DFT results

ZrSi2O6(001) surface (space group No. 15) (7.6 Å thick layer) was studied in PBEsol, where its electron affinity χ equals 2.9 eV. A neutral native yttrium interstitial in La3Y2Sn3 (space group No. 193) (supercell of 32 atoms) was studied in HSE06, where its electronic DOS in a window of about ±0.4 eV centered on the Fermi energy equals 0.706 states/eV per atom. Within HSE06, an arsenic-for-antimony substitution in Ga2AlPSb2 (space group No. 8) (1 of 10 replaced) (remark: doubtful: it includes the strain energy of another functional's geometry) is found to have a substitutional energy of -0.5 eV. Ni3AuO (space group No. 221) was studied in PBEsol+DMFT, where its largest screened d-shell local moment in the paramagnetic phase equals 0.318 μ_B and its max. instantaneous d moment equals 1.038 μ_B.